Computed values

| Crystal | Symmetry | Case | Theory | Remark | Result |
|---|---|---|---|---|---|
| monoclinic HfO₂ | P2₁/c | Ti–Y complex (Ti_Hf–Y_Hf), charge 0, spin 1/2, about C1 symmetry, nucleus: O with 3 Hf at 2.05 to 2.13 Å, 2.72 Å from the atom with the most spin | DD-PBE0 on HSE06 geometries | a lower, rearranged state exists | a_iso(¹⁷O) -4.20 MHz; A_dip(¹⁷O) (A∥ = A_iso + 2A_dip) -4.69 MHz; ¹⁷O quadrupolar coupling constant CQ 0.76 MHz; net spin within the atom's Voronoi cell 0.025 electrons |
| an antiparallel bilayer of GeI2 in AbC AcB stacking | - | sites lettered from the bottom, anions in capitals | r2SCAN+rVV10 | - | perpendicular distance between facing atomic planes of neighbouring layers 3.468 Å; interlayer shear mode (SM) frequency for rigid layers 11.6 1/cm; LB mode frequency (rigid-layer approximation) 23.6 1/cm |
| hydroxylated α-Al₂O₃(0001) slab bearing 15.3 bridging OH per square nanometer of surface | - | band of the twist of CH2 bonded to C and Si (mixed with the rock of CH3 bonded to C; one mode per cell) at the reacting site after the step O-H* + Si(nPr)Cl3 → O-Si(nPr)Cl2* + HCl, slab model with a cell area of 1.4 nm² | PBEsol | not checked against measurements; the product may have lower forms; rough, from few k-points | sum of the two in-plane components of the infrared intensity per cell 5.6 km/mol |
| amorphous In-Ga-O with In:Ga = 1:1 | - | O atom (bonded to 1 In and 2 Ga at 1.85 to 2.09 Å), defect-free, melt-quenched sample 7 | LAK on r2SCAN geometries | such values missed their lab check; a learned potential made the glass | ¹⁷O NMR quadrupolar coupling parameter C_Q 5.32 MHz |
| single-layer PtSe₂ capped with an oppositely oriented MgCl₂ monolayer in the AbC BaC arrangement | - | stacking sequence read from the bottom up, capital letters denote anions, lattice-matched by strain | rev-vdW-DF2 | not checked against measurements | calculated band gap 1.28 eV |
| AlN | - | Cr-on-Al substitution, charge -2, spin 5/2, about C3v symmetry, nucleus: Cr with 4 N at 2.13 to 2.15 Å, part of the defect and with the most spin | HSE06 | transition-metal guests' couplings missed their lab check; the orbital term is left out, and may be large | weakest principal component of the chromium-53 hyperfine interaction 19.4 MHz; intermediate-magnitude principal value of the ⁵³Cr hyperfine tensor 19.8 MHz; ⁵³Cr A-tensor principal component of largest magnitude 19.8 MHz; core spin-polarisation contribution to the ⁵³Cr Fermi contact term 44.3 MHz |
| amorphous Ga-Zn-O with Ga:Zn = 1:1 | - | O atom (of a hydroxyl; neighbours Zn at 1.94 Å (which has 4 O), Zn at 2.05 Å (6 O); H at 0.975 Å; 0.97 Å from the defect) at interstitial H (charge -1; as a hydroxyl; nearest metals Zn at 2.2 Å, Zn at 2.5 Å, Ga at 2.7 Å, Ga at 2.8 Å and Ga at 3.0 Å) | HSE06 on r2SCAN geometries | such values missed their lab check; a learned potential made the glass; metals trap two of the electrons | ¹⁷O NMR quadrupolar coupling parameter C_Q -4.80 MHz; ηQ 0.67 |
| diffusion of the interstitial B along the Σ9 (221)[1-10] symmetric tilt grain boundary in CsCl-type RuAl | - | - | RPBE | not checked against measurements; some host atoms leave their sites in the lowest form | segregation energy relative to the same defect in bulk RuAl (negative = favourable) -1.57 eV |
| rhombohedral Bi₂Te₃ | - | Hf-on-Bi substitution, at the chemical-potential limit giving the lowest formation energy, Δμ(Hf) = -2.04 eV, Δμ(Bi) = 0 eV (elemental references) | r2SCAN+rVV10 with HSE06 band edges | not checked against measurements | defect formation energy at the valence band maximum (q = +1) -0.11 eV; defect formation energy E^f for a mid-gap Fermi level 0.32 eV |
| the gas-phase dissociation ScEt2(OH)⁻ (rearranged) → ScEt2 + OH⁻ | - | - | ωB97M-V//ωB97X-D3(BJ) | not checked against measurements | dissociation energy at 0 K 4.22 eV |
| elementary step CH₃C(CH₂)NCCH₃* → CH₃CNC(CH₂)CH₂* + H* at the Co/Si-terminated (110) surface of CoSi₂ | - | - | harmonic transition-state theory on optB88-vdW//rev-vdW-DF2 | the same calculation in rev-vdW-DF2 missed its lab check on barriers; the surface itself rearranges | log10 of the forward rate constant in s⁻¹ at 200 °C 5.8; log10 of the forward rate constant in s⁻¹ at 300 °C 7.1; log10 of the forward rate constant in s⁻¹ at 400 °C 8.0; log10 of the site-normalized backward rate constant in s⁻¹ at unit coverages, 300 °C 8.4 |
| single Mo atom adsorbed at a close-packed step of Nb(110) | - | - | RPBE | the adatom is metastable, as it's lower once it enters or rearranges the surface; the slab's magnetism may be an artefact | adatom energy at the step bottom relative to the terrace -1.019 eV |
| bare Mo(110) | - | band of the umbrella of CH3 bonded to Si (one mode per cell) at the reacting site after the step SiMe3(NMe2) → SiMe3* + NMe2*, 1.1 nm² cell | r2SCAN+rVV10 | such values missed their lab check in r2SCAN+rVV10; the product may have lower forms | harmonic vibrational wavenumber ν̃ 1232 1/cm; harmonic frequency with H replaced by D 964 1/cm |
| F segregant at the Σ11 (332)[1-10] STGB in fcc Cu | - | area per solute atom of 1.20 nm² | r2SCAN | only its sign was checked against measurements | Rice-Wang change in work of separation per solute atom, solute left in its as-cleaved position (negative if embrittling) -0.89 eV; areal change in separation energy caused by the solute, with no solute rearrangement to other sites on the fracture surface -0.12 J/m^2 |
| otherwise clean Ge(001)-(2×1) surface | - | reaction PHC(CH3)3* → PC(CH3)3* + H* (decomposition of an adsorbed fragment; the group's H moves to a surface Ge atom that is bonded to its site, and its P atom bonds to a surface Ge atom that is bonded to its site) at neighbouring atoms of two dimers in one row (Ge-PHC(CH3)3 and Ge-H), 2.56 nm² simulation cell | r2SCAN+rVV10 | - | d(H–Ge) at the TS (bond formed) 1.63 Å; d(P–Ge) at the TS (bond formed) 2.63 Å; TS bond length of the P–H bond that is cleaved 1.97 Å; lower-bound estimate of the transition structure's imaginary frequency 545 1/cm |
| adsorbate-free β-Ga₂O₃(010) | - | C atom (in C2H6Al; bonded to 3 H and Al, and to Ga of the surface) of reacted AlMe3 (split into C2H6Al (on Ga and O) and CH3 (on Ga)), 0.73 nm⁻² coverage | PBEsol ΔSCF on r2SCAN+rVV10 geometries | not checked against measurements; the surface is metastable, as it has a lower form; other products may be lower | C 1s CLS (reference: C bonded to 3 H and Al in TMAl gas) 1.14 eV |